* HfAl (space group Cmcm), Hf vacancy: r2SCAN (remark: this method missed its lab check on diffusion in compounds; uses lower magnetic states in which it wasn't relaxed) effective energy of formation of the defect at 300 °C, stoichiometric crystal 3.03 eV
* oxygen at the coincidence-lattice interface of iridium (111) with the titanium-terminated (111) face of TiN, 1 solute per 1.02 nm², 16:13 surface unit cell match, twist angle 13.9°, TiN strain 0.8% and 0.8%: r2SCAN (remark: this method missed its lab check; an idealized interface, with no sites tried inside the TiN; the conductor would break within itself first) Rice-Wang change in cleavage work per impurity atom (negative when embrittling), impurity left on the TiN side of the cleaved interface -4.24 eV, solute effect on work of separation, ΔW_sep per unit area, solute on the TiN cleavage surface -0.66 J/m^2